Calculated properties

With optB88-vdW//rev-vdW-DF2, we obtain for H transfer to the surface (Si₃H₈* → SiH₃SiH₂SiH₂* + H*) on the Si-terminated (112) slab of tetragonal MoSi₂ with a preadsorbed Cl layer of 8.1 atoms nm⁻² (1.24 nm² surface supercell) (remark: the same calculation in rev-vdW-DF2 missed its lab check on clean surfaces' barriers; the layer has a lower arrangement that the search missed; the surface itself rearranges; the layer rearranges into a higher form than its reference, and a lower one may exist; may include a further rebuilding of the surface) a transition-state energy relative to the gas-phase reactant of 1.11 eV. Calculations on HCOOH(ads) → HCOO(ads) + H(ads) on Ru(0001) at a CO precoverage of 5.9 nm⁻² (1.02 nm² surface supercell) with r2SCAN+rVV10//rev-vdW-DF2 (remark: the same calculation in rev-vdW-DF2 missed its lab check on clean surfaces' barriers; any barrier to entering the layer is left out) yield a transition-state energy relative to the gas-phase reactant of -0.75 eV. With r2SCAN+rVV10//rev-vdW-DF2, we obtain for the decomposition of *SiBr₃CH₃ to *SiBr₃ and *CH₃ over ScSi(010) terminated by both Sc and Si (lattice constants c < a < b) (remark: the same calculation in rev-vdW-DF2 missed its lab check; it probably has a faster way to split; only an estimate, as no saddle converged; a reactant or product has no intact minimum) a transition-state energy relative to the gas-phase reactant of -1.38 eV. Calculations on the reaction AlCl3* → AlCl2* + Cl* on Al-terminated γ-TiAl(110) precovered with 4.4 N(CH3)2 per nm² (1.37 nm² surface supercell) with rev-vdW-DF2 (remark: this method missed its lab check on clean surfaces' barriers; the saddle has no imaginary mode on a rigid slab; the layer rearranges into a higher form than its reference, and a lower one may exist; any barrier to entering the layer is left out) yield a transition-state energy relative to the gas-phase reactant of -0.64 eV.